DFT results

crystal	symmetry	theory	energy of mixing from GaAl4As4Sb and InAl4As4Sb in the Imm2 structure [meV/atom]
InGaAl8As8Sb2	C2	DFT-r2SCAN	0.905